Calculated properties

aluminum arsenide (AlAs), Ti(i); DD-RSH-CAM; distance from the Ti atom to its nearest neighbour, Al (charge +2): 2.66 Å; distance from the Ti atom to its nearest neighbour, Al (charge +1): 2.61 Å